Computed values

Calculations on Ba2 Cu1 Li1 O4 (space group No. 123) with MACE-MPA-0 (machine-learned potential) yield an elastic constant C44 of 40.08 GPa, a Poisson's ratio (Hill average) of 0.300, a longitudinal speed of sound in a polycrystal of 4.874 km/s, a transverse speed of sound in a polycrystal of 2.603 km/s and an elastic Debye temperature of 344.2 K.